Calculated properties

Co2PdPtNi2 (P3m1), SL with (m, n) = (2, 2) | PET-OMat-S (machine-learned potential) | volume per atom 12.7 Å^3/atom
half-Heusler ZrNiGe (F-43m) | PET-OMat-S (machine-learned potential) | volume per atom 16.9 Å^3/atom
ZnAlPS (R3m) | SevenNet-l3i5 (machine-learned potential) | volume per atom 20.5 Å^3/atom
Zn2SeS (Pmn21) | GGA-PBEsol | volume per atom 20.7 Å^3/atom